DFT results

When intermetallic FePt$_2$Pd$_6$ [C2/m] (+4.5% shear strain between [001] and [010]) is calculated with PBEsol+SOC, the density of states N(E) averaged over approximately E$_F$ ± 0.2 eV is 1.092 states/eV per atom, the highest spin magnetic moment among all atomic sites is 3.256 Bohr magnetons and the maximum absolute m$_{orb}$ over all atomic sites is 0.057 Bohr magnetons.
When La4InGaN2 [P-6m2] is calculated with HSE06, the density of states N(E) averaged over approximately E$_F$ ± 0.2 eV is 0.785 states/eV per atom.